Calculated properties

| formula | symmetry | case | expt. | method | electron work function [eV] |
|---|---|---|---|---|---|
| AlB2-type HfB2 | P6/mmm | (10-11) surface | HfB2 (P6/mmm): work function = 3.5 eV (thermionic emission) | r2SCAN | 4.28 |
| (213) Pt2TiMg surface | I4/mmm | - | - | r2SCAN | 4.12 |
| (20-21) CuNiSb2 surface | P-3m1 | spin-restricted | - | r2SCAN | 4.62 |
| CsY3Te4 | R-3m | (01-15) surface | - | r2SCAN+rVV10 | 2.63 |